Calculated properties

r²SCAN+rVV10 run on NdIrPt2Be2 (Cccm) finished: average volume per atom = 15 Å³/atom
DFT-r2SCAN run on NaMnSb (P4/nmm, no. 129) finished: average volume per atom = 26 Å³/atom
r²SCAN+rVV10 run on Rb₂PtH₃I₃ (P31m, no. 157) finished: average volume per atom = 29 Å³/atom
r²SCAN+rVV10 run on LuCI (C2/m, no. 12) finished: average volume per atom = 23 Å³/atom